Calculated properties

## HgP<sub>2</sub> (P4<sub>3</sub>2<sub>1</sub>2)
PET-OMat-S (machine-learned potential) results
ΔH<sub>f</sub>: 0.05 eV atom⁻¹

## stannite Cu<sub>2</sub>MnSnS<sub>4</sub> (I-42m), +0.75% (001) biaxial strain
MACE-MPA-0 (machine-learned potential) results
average volume per atom: 20.7 Å³/atom

## cubic perovskite RbPbCl3 (Pm-3m), at 2 GPa
r2SCAN meta-GGA results
direction-averaged hole mass m<sub>h</sub> (harmonic mean): 0.170 m0

## NiLi (Pm-3m)
DFT (PBEsol) results
N(E) within ~0.2 eV of E<sub>F</sub>: 0.817 states/eV per atom
average band velocity magnitude at E<sub>F</sub>: 3.577 10⁵ m/s

## lonsdaleite (C), -4.5% (10-10) biaxial strain
RPBE results
energy difference ΔE with respect to the unstrained lattice: 104.4 meV/atom
average in-plane stress (σ<sub>xx</sub> + σ<sub>yy</sub>)/2 (tensile > 0): -67.01 GPa

## LiMnAs<sub>2</sub>O<sub>7</sub> (C2)
PBE+U results
ΔH<sub>f</sub>: -1.89 eV atom⁻¹

## ZrTa3Si2 (Pmc21), +3% biaxial strain in the (001) plane, other dimensions held
PET-MAD-S 1.6 (machine-learned potential) results
energy difference ΔE with respect to the unstrained lattice: 33.97 meV/atom
average in-plane stress (σ<sub>xx</sub> + σ<sub>yy</sub>)/2 (tensile > 0): 10.32 GPa

## SiC3 (P-4m2), +3% biaxial strain in the (001) plane
Tersoff (force field) results
average volume per atom: 9.2 Å³/atom

## NiTi<sub>2</sub>S<sub>2</sub>Se<sub>2</sub> (Cm), -3% [100] uniaxial strain, lateral dimensions fixed
DFT (PBEsol) results
N(E) within ~0.2 eV of E<sub>F</sub>: 0.370 states/eV per atom
energy difference ΔE with respect to the unstrained lattice: 8.644 meV/atom
applied uniaxial stress (σ > 0 for tension): -5.616 GPa

## Ba<sub>2</sub>ZrRuO<sub>6</sub> (P4/mmm)
AM05 results
remark: not the ground state
total magnetic moment per atom: 0.03 μB/atom

## Li<sub>2</sub>TaPO<sub>6</sub> (R-3)
PET-OMat-S (machine-learned potential) results
average volume per atom: 9.1 Å³/atom

## CuAlO<sub>2</sub> (R-3m)
DFT (PBEsol) results
density: 5.518 g cm⁻³
nearest-neighbor distance averaged over all atoms: 2.016 Å
cell parameter a: 2.807 Å
cell parameter along the c axis: 16.21 Å
mean distance between the copper site and the 12 closest atoms: 2.578 Å
experiment: density = 5.06 g/cm³ (delafossite), a = 2.857, c = 16.939 Å (delafossite)

## Ge<sub>2</sub>CTe<sub>6</sub> (C222)
DFT (PBE) results
average volume per atom: 41.6 Å³/atom

## WC-type NbN (P-6m2), -0.8% biaxial strain in the (10-10) plane
DFT (PBE) results
min. optical phonon freq. at Γ (imag. as negative): 514.3 cm⁻¹

## hexagonal close-packed Ir
DFT (PBE) results
B<sub>0</sub>: 348 GPa
experiment: Ir (Fm-3m): bulk modulus = 357 GPa

## CSi<sub>5</sub> (P3m1)
DFT (PBEsol) results
elastic stiffness constant C<sub>33</sub>: 264.7 GPa
elastic stiffness constant C<sub>44</sub>: 55.20 GPa
ν (Hill average): 0.267
Vickers hardness (empirical model): 8.420 GPa
polycrystalline P-wave velocity: 8.306 km/s
v<sub>t</sub> (polycrystal): 4.680 km/s

## YLuAl2O6 (R3), on the lattice of LuBiAl2O6
SCAN results
remark: doubtful
direction-averaged hole mass m<sub>h</sub> (harmonic mean): 1.686 m0

## Si<sub>2</sub>CGe (P3m1)
DFT (PBEsol) results
average volume per atom: 15.0 Å³/atom

## NbRu<sub>3</sub>O<sub>8</sub> (Cmmm), -4.5% [100] uniaxial strain, lateral dimensions fixed
revPBE results
N(E) within ~0.4 eV of E<sub>F</sub>: 0.547 states/eV per atom
energy difference ΔE with respect to the unstrained lattice: 37.03 meV/atom
applied uniaxial stress (σ > 0 for tension): -24.84 GPa

## In<sub>2</sub>GaAlSb<sub>4</sub> (Pm), +0.8% (100) biaxial strain
DFT (PBEsol) results
cell parameter a: 6.256 Å
cell parameter along the b axis: 4.512 Å
cell parameter along the c axis: 9.036 Å
density: 5.295 g cm⁻³
nearest-neighbor distance averaged over all atoms: 2.700 Å
shortest bond length from Sb to its first coordination sphere: 2.653 Å

## PtPdAu<sub>2</sub> (P2/m), uniaxial strain ∥ [001]: +1.5%
DFT (PBE) results
N(E) within ~0.2 eV of E<sub>F</sub>: 0.661 states/eV per atom
average band velocity magnitude at E<sub>F</sub>: 4.819 10⁵ m/s
energy difference ΔE with respect to the unstrained lattice: 1.680 meV/atom
applied uniaxial stress (σ > 0 for tension): 1.945 GPa

## BaZnFeH6 (F-43m)
DFT (PBE) results
average electron effective mass: 1.30 m0

## ordered AlP<sub>0.5</sub>Sb<sub>0.5</sub> (R3m)
HSE06 hybrid DFT results
calculated minimum vertical band gap: 1.132 eV

## ZrPtS<sub>4</sub>, freestanding sheet
DFT (PBEsol) results
E<sub>vac</sub> − E<sub>VBM</sub>: 6.09 eV